DFT results

crystal; symmetry; functional; enthalpy of formation [eV/atom]; measured
BaCaAgAu2; I-4m2; PET-OMAD-S (machine-learned potential); -0.5; -
Na₃As; Pm3̄m, No. 221; r²SCAN; -0.4; Na3As (P63/mmc): formation enthalpy -205 kJ/mol (single crystal, 298.15 K)
ordered Mg₀.₇₅Hg₀.₂₅O; P6̄m2, No. 187; RPA@r2SCAN; -2.2; -
V₆IrAl; Pm3̄, No. 200; PET-OMat-S (machine-learned potential); -0.3; -